Crystal; Space group; Functional; Remark; Heat of formation [eV per atom]; observed
MgSnO2; P4mm; LDA; doubtful: it includes the strain energy of another functional's geometry; -2.01; -
AlYO3; R-3c, rhombohedral; vdW-DF-cx; -; -3.70; AlYO3 (perovskite, Pnma): formation enthalpy -1813.4 kJ/mol (298 K)